formula & symmetry & system & method & remark & result \\
\hline
(100) LaPdGe$_2$Si surface & I4mm & d$_{slab}$ = 4.4 Å & HLE17 & doubtful & density of states within about 0.2 eV of the Fermi level 0.694 states/eV per atom \\
Mo$_2$CrPtN & P4/mmm & neutral chromium-on-molybdenum antisite, 30-atom simulation cell & GGA-PBEsol & - & density of states within about 0.4 eV of the Fermi level 0.989 states/eV per atom; spin polarisation near the Fermi level 0.33 %; net spin moment of the cell 3.918 μB; largest spin moment on one atom 1.324 μB \\
IrCo3Ni2 & P3m1 & - & HISS & - & density of states within about 0.2 eV of the Fermi level 0.264 states/eV per atom; spin polarisation near the Fermi level -14.84 % \\
Zr$_4$GaGeC$_2$ & P$\bar{6}$m2 & neutral germanium vacancy, 32-atom supercell, elemental reference states & r²SCAN+SOC & doubtful: it includes the strain energy of another functional's geometry & formation energy 2.31 eV \\
CdZn2S2Se & R3m & (11-20) surface, 9.8 Å film & LDA & - & calculated band gap 1.58 eV \\
Mg$_2$Pt$_5$P$_2$ & P4/mmm & - & PET-OMat-S (machine-learned potential) & - & elastic constant C11 228.4 GPa; elastic constant C12 101.3 GPa; elastic constant C13 139.1 GPa; elastic constant C33 223.8 GPa; elastic constant C44 67.55 GPa \\
Fe5Co & P-3m1 & (11-20) surface, 4.0 Å film & r²SCAN & - & work function 4.87 eV \\
TiSnTe4 & I-4 & In substituting for Sn, 1 in 5 & HSE & - & substitution energy 0.24 eV \\
Bi$_3$ScO$_6$ & R$\bar{3}$ & - & OFR2 & - & mean electron effective mass 1.28 m_e \\
SrYAgSTe2 & Cmcm & (010) surface, 14.3 Å film & GGA-PBEsol & - & electron affinity 2.45 eV \\
(110) SrAuBi surface & F$\bar{4}$3m & d$_{slab}$ = 10.0 Å & HSE & doubtful & calculated band gap 0.29 eV \\
Rh$_4$Ni$_3$PtGe$_4$ & P$\bar{4}$3m & - & GGA-PBEsol & - & bulk modulus 193 GPa \\